DFT results

Compound, Case, Functional, Remark, ¹⁷O quadrupole coupling constant (C_Q) [MHz]
amorphous InGaZnO4 (cooled at 270 K/ps), "O atom (bonded to 3 In; 3.22 Å from the defect) at an O vacancy holding one H (charge +1; as H on metal; the missing O was bonded to 1 In and 3 Zn; nearest metals Zn at 1.9 Å, Zn at 2.3 Å, In at 2.6 Å, Zn at 2.9 Å and Ga at 3.2 Å)", LAK on r2SCAN geometries, such values missed their lab check; a learned potential made the glass; includes a lasting rearrangement of the glass, 5.04